Crystal, Symmetry, Theory, Calculated band-gap energy [eV], experiment
cubic Cl6 Si1 Tl2, Fm-3m, r2SCAN+rVV10, 3.21, -
rhombohedral magnesium aluminum oxide (MgAl4O7), R-3, HSE06, 6.27, -
rhombohedral potassium bromate (KBrO3), R3m, DD-r2SCANH with spin-orbit coupling, 6.84, -
HCl, Cmc21, r2SCAN, 6.45, -
tetragonal beryllium zinc phosphide (BeZn2P2), I-42d, HSE06, 1.27, -
rhombohedral thallium tin fluoride (TlSnF3), R3m, r2SCAN+rVV10, 2.55, -
monoclinic thallium gallium chloride (TlGa2Cl7), C2, HSE06, 5.44, -
PbP, R3m, r2SCAN, 0.00, -
monoclinic lanthanum magnesium zirconium oxide (La2MgZrO6), C2/m, r2SCAN, 4.75, -
tetragonal strontium mercury rhenium oxide (Sr6HgRe12O48), P422, r2SCAN, 3.02, -
triclinic ordered PdBr0.5Cl1.5, P1, HSE06, 1.88, -
SbOCl, Pnma, HSE06, 3.81, -
orthorhombic lead tin sulfide (PbSnS2), Pmn2_1, vdW-DF-cx, 0.00, PbSnS2 (Pnma): optical gap = 1.05 eV
rhombohedral Ca2 I1 Sb1, R-3m, HSE06, 1.73, -
tetragonal calcium tin telluride (CaSnTe2), P4/mmm, HSE06, 0.50, -
monoclinic H3 Na3 O2, Cm, r2SCAN, 4.14, -
InVO4, Cmcm, HSE06, 4.70, -
CuTe2I, P21/c, r2SCAN+rVV10, 0.98, "optical gap = 1.2 eV (single crystal, 298 K, spectral reflectance)"
rock-salt BaO, Fm-3m, HSE06, 3.27, band gap = 4.2 eV (single crystal)
hexagonal LiLa3Bi5 intermetallic, P6_3/mcm, LDA, 0.00, -
tetragonal cesium hexachloropalladate(IV) (Cs2PdCl6), I4/mmm, HSE06, 1.83, -
AlVO4, I-4, evGW0, 7.29, -
triclinic sodium mercury tin fluoride (Na3Hg6Sn4F23), P1, HSE06, 3.08, -
hexagonal B8 Ca6 La6 O27, P-62m, DD-r2SCANH with spin-orbit coupling, 8.24, -
hexagonal Ba2 I1 N1, P6_3/mmc, DD-r2SCANH with spin-orbit coupling, 2.68, -
monoclinic yttrium aluminum tantalum oxide (Y2AlTaO7), P2_1, HSE06, 5.11, -
Bi4Au2O9, P-421c, HSE06, 2.10, -
orthorhombic lanthanum ruthenium hydride (LaRuH4), Ama2, r2SCAN+rVV10, 0.00, -
LiPt2Ga4, R-3m, r2SCAN, 0.00, -
zinc chloroborate boracite, -, HSE06, 6.83, -
tetragonal Cl4 Te4 Zn1, I-4, HSE06, 1.18, -
trigonal sodium titanium tungsten oxide (Na2TiWO6), P31c, HSE06, 5.09, -